DFT results

DFT (LDA) gives Al$_4$Se$_3$Te$_3$ (P2/m) (-1% biaxial strain parallel to (001)) a density of states N(E) averaged over approximately E$_F$ ± 0.2 eV of 0.178 states/eV per atom.